Calculated properties

Within PBEsol, CrMn2Ni (space group P4/mmm) (remark: doubtful; without LO-TO splitting) is found to have a top optical phonon of 292 cm-1.

Within r2SCAN, tetragonal Zr-Rh-Li compound ZrRh₂Li (space group #123) (strained +3.6% in shear between [110] and [001]) (remark: without LO-TO splitting) is found to have a top optical phonon of 448 cm-1.

Within PBEsol, NiAs-type chromium(II) telluride (remark: without LO-TO splitting) is found to have a top optical phonon of 229 cm-1.

cubic Ti-Cu-Al compound TiCu₂Al (space group #216) (same cell size and shape as TiCu₂Ga) was studied in r2SCAN (remark: without LO-TO splitting), where its top optical phonon equals 360 cm-1.

tetragonal Ag₂CdZrS₄ (silver cadmium zirconium sulfide) (space group #121) was studied in r2SCAN (remark: without LO-TO splitting), where its top optical phonon equals 362 cm-1.

monoclinic Ag-Zn-Bi compound AgZnBi (space group #12) was studied in r2SCAN (remark: without LO-TO splitting), where its top optical phonon equals 161 cm-1.

tetragonal Zr-Ga-Zn compound ZrGaZn₂ (space group #139) (same cell size and shape as ZrGaAl₂) was studied in HSE06 (remark: without LO-TO splitting), where its top optical phonon equals 236 cm-1.

rhombohedral HgBe₃S₃Se (space group #160) (uniaxially strained by -1% along [112̄0]) was studied in PBEsol (remark: without LO-TO splitting), where its top optical phonon equals 639 cm-1.